{"compound": "monoclinic MgZnBiSbN4", "space_group": "Pc, #7", "method": "B3LYP", "remark": "doubtful: it includes the strain energy of another functional's geometry", "energy of mixing from Mg2BiSbN4 and Zn2BiSbN4 in the Pmn21 structure [meV/atom]": -0.347}